- fluorinated rutile SnO2(110), with 4.7 terminal F and 4.7 bridging F per nm², recoil ejection of O from the surface, kick along the outward normal to the O atom, which has 3 O-Sn bonds to the surface and lies 2.02 Å below the highest atom, 1.29 nm² cell at 0 K, one trajectory after a recoil of 9.171 eV: r²SCAN molecular dynamics kinetic energy of the O along the normal (at 5.19 fs) 8.45 eV, kinetic energy of the O along the normal (at 10.84 fs) 6.04 eV, kinetic energy of the O along the normal (at 16.76 fs) 3.06 eV, kinetic energy of the O along the normal (at 27.05 fs) 1.55 eV, kinetic energy of the O along the normal (at 40.04 fs) 1.01 eV, kinetic energy of the O along the normal (at 54.34 fs) 0.96 eV